Computed values

DFT (r2SCAN) run on amorphous InGaZnO4 of low density (4.75 g/cm³), In atom (with a share of the trapped electrons; neighbours O at 2.28 and 2.30 Å; nearest metal Zn at 3.41 Å; 3.56 Å from the defect) at interstitial H (charge -1; as a hydroxyl; nearest metals Ga at 2.3 Å, In at 2.6 Å, Zn at 3.0 Å, Ga at 3.1 Å and In at 3.1 Å) (remark: such values missed their lab check, which had only other elements; a learned potential made the glass; metals trap two of the electrons, and in HSE06 such forms are almost never as stable as charge +1) finished: quadrupole coupling constant C_Q of ¹¹⁵In = 304 MHz, quadrupole asymmetry parameter η = 0.24